(010)-oriented Cs4(CN)Br3 surface in Aem2, #39 / r2SCAN / surface energy: 0.20 J/m2